formula; system; functional; remark; transition level above valence band of amorphous Si3N4 (+3/+1) [eV]; transition level above valence band of amorphous Si3N4 (+2/+1) [eV]
N vacancy in the near-interface region of a SiO₂/Si₃N₄ heterostructure; within a-Si₃N₄, 3.1 Å beyond interface 1, first shell of 3 Si; TASK; "one site in one model; one charge is only metastable; the glass itself may hold the carrier; the same calculation in HSE06 missed its lab check"; -0.20; -0.45